- the transition state of the gas-phase protolysis SiF4 + CH3CH(CH3)OH → SiF3OCH(CH3)2 + HF, singlet path: ωB97X-D3(BJ) r(H–F) for the bond being formed 1.18 Å, H–F Mayer bond order (forming bond) 0.45
- gas-phase protonolysis TS for RuHF₄ + H₂ → RuH₂F₃ + HF, quartet path, step 1 of 2: ωB97X-D3(BJ) hydrogen–fluorine distance for the bond that the reaction forms 1.12 Å, Mayer bond order of the new H–F bond made by the reaction 0.50
- gas-phase protonolysis TS for IrF₅I + HI → IrF₄I₂ + HF, quartet path, step 2 of 2: ωB97X-D3(BJ) hydrogen–fluorine distance for the bond that the reaction forms 0.95 Å, Mayer bond order of the new H–F bond made by the reaction 0.89